Computed values

| crystal | space group | case | theory | remark | result |
|---|---|---|---|---|---|
| B1 lead telluride | - | substitutional O impurity at the Te site, in the growth that favours it most | r2SCAN+rVV10 with HSE06 band edges | - | formation energy with Fermi level at valence band top (charge +2) 1.79 eV; formation energy with Fermi level at valence band top (charge 0) 0.98 eV; formation energy with Fermi level at valence band top (charge -1) 2.22 eV; formation energy with Fermi level at valence band top (charge -2) 3.02 eV |
| MgB2C2 | Cmce | interstitial C, in the growth that favours it most | r2SCAN with HSE06 band edges | further charges may be stable | formation energy with Fermi level at valence band top (charge 0) 3.56 eV; formation energy with Fermi level at valence band top (charge -1) 4.31 eV; formation energy with Fermi level at valence band top (charge -2) 5.51 eV |
| GeSeS | P21/c | Ge vacancy, in the growth that favours it most | r2SCAN+rVV10 with HSE06 band edges | further charges may be stable | formation energy with Fermi level at valence band top (charge +2) 0.13 eV; formation energy with Fermi level at valence band top (charge +1) 1.20 eV; formation energy with Fermi level at valence band top (charge 0) 2.09 eV; formation energy with Fermi level at valence band top (charge -1) 3.73 eV; formation energy with Fermi level at valence band top (charge -2) 5.53 eV; formation energy with Fermi level at valence band top (charge -4) 11.57 eV |
| Zn3O(SO4)2 | P21/m | Mg on Zn's site, site 2e at 0.17 0.25 0.78, in the growth that favours it most | r2SCAN with HSE06 band edges | - | formation energy with Fermi level at valence band top (charge 0) 0.08 eV |